DFT results

Formula	Symmetry	System	Theory	Remark	Result	measured
ordered SrAl0.75In0.25	Pm	-	PET-OMat-S (machine-learned potential)	-	Debye temperature (elastic) 217.2 K	-
ordered Mg0.625Cd0.375S	P-4	Cu_Cd defect (site 1 of 2), substitution level 1/6	r2SCAN meta-GGA	-	substitution energy E_sub 1.94 eV	-
ordered Cs0.5Rb0.5PbBi	Imm2	(010) face, 14.0-Å-thick slab	HSE06 hybrid DFT	-	surface energy σ 0.12 J m-2	-
ilmenite-type MgTiO3	-	Fe_Ti defect, substitution level 1/8	r2SCAN meta-GGA	-	computed largest Eg near the Fermi energy 1.488 eV; computed HOMO-LUMO gap 0.000 eV	undoped MgTiO3 (R-3): band gap = 3.7 eV (298 K)
Sr2InSbO6	P21/c	-	r2SCAN meta-GGA	-	length of lattice vector a 5.736 Å; lattice constant b 5.754 Å; lattice parameter c 9.926 Å; conventional unit cell angle β 125.2 °	-
MgCdZn4O6	P3	neutral Mg-on-Zn antisite (site 1 of 2), 36-atom cell, from the pure elements	HSE06 hybrid DFT	doubtful: it includes the strain energy of another functional's geometry	formation energy -2.35 eV	-
YbCr2Si2	I4/mmm	Zr_Yb defect, substitution level 1/5	DFT (PBEsol)	-	N(E) within ~0.4 eV of EF 2.010 states/eV per atom; near-EF spin polarization 7.46 %; M_tot per cell 3.059 μB; maximum site-projected spin moment 0.331 μB	-
V6Au	R-3	(10-10) face, 16.1-Å-thick slab	DFT (PBEsol)	-	N(E) within ~0.2 eV of EF 1.087 states/eV per atom	-